ScAlN2 [C2/m] was studied in r2SCAN meta-GGA, where its elastic Debye temperature equals 725.3 K.
La2Sc3P4As [Imm2] (+2.4% biaxial strain in the (010) plane) was studied in r2SCAN meta-GGA, where its volume equals 24 Å³ per atom.
Within DFT-LDA, HfFeIrZn [F-43m] is found to have a calculated band gap of 0.0 eV.
Within HSE06+BSE, HfMnF6 [R-3] is found to have a binding energy of the lowest direct exciton of 2.210 eV and a refractive index at 589 nm with excitons of 1.435.
ordered Sn0.5Si0.5O2 [I-4] was studied in HSE06 hybrid DFT, where its calculated band gap equals 5.2 eV.
Within PET-OMat-S (machine-learned potential), PtPd5Zr2Sc4 [C2/m] (remark: doubtful: the cell and its end members may not have kept one structure) is found to have an energy of mixing from Sc2ZrPt3 and Sc2ZrPd3 in the Immm structure of 5.479 meV/atom.
Within HSE06 hybrid DFT, BiNa2KBr6 [R3] (+1.6% equibiaxial strain in (0001)) (remark: without LO-TO splitting) is found to have a top optical phonon of 160 cm⁻¹.
Li2NaSb [R3m] was studied in SG4, where its calculated smallest direct gap equals 0.451 eV.
In2Sc [P6/mmm] was studied in DFT (PBEsol), where its resistivity at 300 K equals 32 μΩ cm.
Within HSE06 hybrid DFT, YHgOSe [C2] (in the HgBiOSe lattice) is found to have a calculated smallest direct gap of 2.492 eV.
Within MACE-MPA-0 (machine-learned potential), Ge2AlTaO6 [R-3m] is found to have a shear modulus (Hill average) of 69.00 GPa, a Young's modulus (Hill average) of 177.4 GPa, a Poisson's ratio (Hill average) of 0.286, a longitudinal speed of sound in a polycrystal of 6.159 km/s, a transverse speed of sound in a polycrystal of 3.373 km/s and an elastic Debye temperature of 485.1 K.
ordered Mg0.75Zn0.25Te [P-43m] was studied in r2SCAN meta-GGA, where its density equals 4.154 g/cm³, its mean distance to the nearest neighbour equals 2.720 Å, its lattice constant a equals 6.377 Å and its mean distance from the Te site to its 4 nearest neighbours equals 2.762 Å.
AuRb4HCl2 [P2/m] was studied in r2SCAN+D3(BJ)-ATM (remark: doubtful), where its hole mass (harmonic mean over directions) equals 3.920 m_e.
Within HSE12, Co6Lu2YCa3 [Cmmm] is found to have a volume of 18 Å³ per atom.
Ti4RuAlC2 [P-6m2] (on the lattice of Zr4RuAlC2) was studied in r2SCAN meta-GGA, where its mean distance to the nearest neighbour equals 2.418 Å and its mean distance from the Ti site to its 3 nearest neighbours equals 2.231 Å.
TaGaSrO5 [C2/c] was studied in SevenNet-l3i5 (machine-learned potential), where its shear modulus (Hill average) equals 48.30 GPa, its Young's modulus (Hill average) equals 126.3 GPa, its Poisson's ratio (Hill average) equals 0.308, its longitudinal speed of sound in a polycrystal equals 5.319 km/s, its transverse speed of sound in a polycrystal equals 2.804 km/s and its elastic Debye temperature equals 386.1 K.
Within DFT (PBEsol), IrGe2 [Fm-3m] (in the IrSn2 lattice) (remark: doubtful) is found to have an electron-phonon coupling constant λ of 2.655 and an electrons' mean free path at 300 K of 1.278 nm.
MoCrCa2O8 [I-4m2] was studied in r2SCAN+rVV10 (remark: doubtful: it includes the strain energy of another functional's geometry), where its energy of mixing from CaCrO4 and CaMoO4 in the I41/amd structure equals -0.332 meV/atom.
ZnCa2Te3 [P6322] was studied in HSE12 (remark: doubtful: the cell and its end members may not have kept one structure), where its energy of mixing from CaTe and ZnTe in the P63/mmc structure equals 78.62 meV/atom.
Ti2YN3 [I4/mmm] (under 1.5 GPa pressure) was studied in DFT (PBEsol) (remark: without LO-TO splitting), where its top optical phonon equals 611 cm⁻¹.
Within DFT (PBEsol), Mn3V2Ti [P4/mmm] is found to have an elastic constant C13 of 120.6 GPa, an elastic constant C33 of 444.8 GPa, an elastic constant C44 of 74.63 GPa, a largest spin moment on one atom of 0.377 μB, a Poisson's ratio (Hill average) of 0.304 and a longitudinal speed of sound in a polycrystal of 7.128 km/s.
IrLiRb2O6 [Fm-3m] was studied in HSE06 hybrid DFT, where its volume equals 14 Å³ per atom.
barium zinc oxide [P3121] (-3% strain along [1-100], no Poisson relaxation) was studied in r2SCAN+rVV10, where its energy relative to the unstrained cell equals 6.912 meV/atom and its uniaxial stress, positive in tension equals -4.545 GPa.
CuRu7 [Fm-3m] was studied in PBEsol+DMFT, where its largest lasting moment of a d shell in the paramagnet equals 0.263 μB, its largest instantaneous moment of a d shell equals 1.607 μB and its mass enhancement of the quasiparticles equals 1.329.